isolated Na⁰–Si⁰ atom pair, lowest electronic state found, relative to the separated-atom limit | scalar-relativistic Hartree-Fock (remark: not checked against measurements) | pair potential V(r) at r = 1.4 Å: 10.67 eV | pair potential V(r) at r = 1.5 Å: 8.024 eV | pair potential V(r) at r = 1.6 Å: 5.932 eV | pair potential V(r) at r = 1.8 Å: 2.869 eV | pair potential V(r) at r = 2 Å: 0.956 eV | pair potential V(r) at r = 2.2 Å: -0.129 eV
bare ruthenium(0001), bis(ethylcyclopentadienyl)ruthenium adsorbed on a full inhibitor layer of thiophene (bound by thiophene → C4H4S*; 2.5 per nm²), 1.57 nm² surface unit cell, gas-phase pressure of 10 Pa | transition-state theory on r2SCAN+rVV10 (remark: not checked against measurements; with estimated vibrations) | log10 θeq of the intact molecule at 250 °C, neglecting reactions: -5.3
the gas-phase dissociation ZrCpF3⁺ → ZrCpF2 + F⁺ | ωB97M-V//ωB97X-D3(BJ) (remark: not checked against measurements) | fragmentation energy at 0 K: 14.63 eV
cyclo-C(C)CHCHCHCH_ads at the Rh(111) surface | rev-vdW-DF2 | minimum bond length from adsorbed-species carbon to surface rhodium: 1.96 Å | length of the longest C-C bond within the adsorbed species: 1.49 Å
unsupported (101) slab of rutile SnO2 (space group P42/mnm) containing 6 cation layers, surface loading of 1 HCl for every 27 Å² of each face | r2SCAN+rVV10 (remark: not checked against measurements) | interlayer relaxation between cation layers 1 and 2 relative to the bulk (numbered from the surface, averaged over both faces): -0.6 % | interlayer relaxation between cation layers 2 and 3 relative to the bulk (numbered from the surface, averaged over both faces): 0.2 % | interlayer relaxation between cation layers 3 and 4 relative to the bulk (numbered from the surface, averaged over both faces): -0.1 %
isolated I⁰–Lu⁰ atom pair, most stable electronic state found | scalar-relativistic r2SCAN | energy gap between the two lowest electronic configurations found at 1.5 Å: 0.60 eV | energy gap between the two lowest electronic configurations found at 1.6 Å: 0.18 eV | energy gap between the two lowest electronic configurations found at 1.8 Å: 0.52 eV | energy gap between the two lowest electronic configurations found at 2 Å: 0.78 eV | energy gap between the two lowest electronic configurations found at 2.2 Å: 0.87 eV | energy gap between the two lowest electronic configurations found at 2.4 Å: 0.90 eV
dissociation of C2H4O2 into H⁺ and C2H3O2⁻ in aqueous solution, ligand, in any protonation state: acetate | LC-ωPBE-D3(BJ)/SMD//B3LYP-D4 with no outer waters and a literature proton hydration energy (remark: the same calculation in ωB97M-V/SMD missed its lab check; the method's mean absolute error on like measurements is 3.8 log units) | negative base-10 logarithm of the acid dissociation constant at 25 °C: 9.0
OH-covered amorphous HfO2 (6.7 nm⁻²) at a HCl coverage of 0.8 nm⁻², surface unit cell of 1.20 nm² | r2SCAN+rVV10 (remark: a rebuilt layer, which a real surface needn't reach; one patch of a glass that a learned potential made) | number of cleaved back bonds in the supercell: 2